Calculated properties

Within hybrid DFT (HSE06), Cd₂Si (Fm3̄m) is found to have an enthalpy of formation of 0.23 eV atom⁻¹.